GaPSeS3 (P1), sulfur self-interstitial, at the chemical potential limit most favorable to the defect by r2SCAN with HSE06 band edges (remark: further charges may be stable) => formation energy (E_F = E_g/2) 1.32 eV
Ge2ON2 (Cmc21), interstitial N by HSE06 (remark: further charges may be stable) => (3+/+) transition level above the valence band 1.04 eV, (3+/+) transition level below the conduction band 3.39 eV, (+/0) donor level above the valence band 1.09 eV, donor ionization energy (+/0) 3.34 eV, acceptor ionization energy (0/-) 4.04 eV, (0/-) acceptor level below the conduction band 0.39 eV
Mg2BaSb2 (P-3m1), tellurium incorporated on the antimony sublattice, at the chemical potential limit most favorable to the defect by r2SCAN+rVV10 with HSE06 band edges => energy of formation for net charge +1 with the electron chemical potential at the VBM -0.65 eV, energy of formation for net charge 0 with the electron chemical potential at the VBM 0.70 eV
GaAs, C migration by the interstitial mechanism, zinc-blende, charge 0, unpaired electrons: 2 by RPA+ on r2SCAN's orbitals (remark: The search reached its limit of time before it had tried every likely hop, so a lower path is likelier than usual; If the spin changes on the way, to 0 unpaired electrons, the barrier in r2SCAN could be as low as 0.86 eV; If the spin changes on the way, to 0 unpaired electrons, the barrier in HSE06 could be as low as 0.87 eV) => energy barrier for migration in three dimensions 1.13 eV